[optB88-vdW//rev-vdW-DF2] CH₂CHCHCO* → CHCHCHCO* + H* on Ru(0001) (remark: not checked against measurements): reaction energy (each species adsorbed separately) = -0.22 eV
[RPBE//rev-vdW-DF2] elementary step *Al(CH₃)₂ + *MoCl₅ → *Al(CH₃)₂Cl + *MoCl₄ on the Mo(321) surface (remark: this method puts whole depositions too far uphill): reaction energy (each species adsorbed separately) = -0.33 eV
[HSE06-D3(BJ)//r2SCAN+rVV10] amorphous SiO₂ with a surface concentration of 1.4 free –OH sites/nm², etch step (*O)3SiF + HF(g) + H2O(g) → (*O)2SiF2 + *OH + H2O(g) (HF breaking the Si-O back bond, with H2O as the proton's relay), site: Si, initial bonds: F 1.58 Å, O 1.62 Å, O 1.64 Å, O 1.66 Å, bond broken: 1.66 Å, cell area: 1.45 nm² (remark: not checked against measurements; one patch of a glass that a learned potential made; one site of one small amorphous model; the surface is metastable, as it has a lower form): reaction energy (from the separated reactants to the separated products, at the best site found) = -1.93 eV, reaction energy (from the separated reactants to the adsorbed products, before desorption) = -2.36 eV